Calculated properties

At the HSE06 level, Li2CuAs (F-43m) shows a magnetic moment per atom of 0.00 μB/atom.
At the r2SCAN level, Ta10W6PdSe2 (I4/mmm) shows a magnetic moment per atom of 0.00 μB/atom.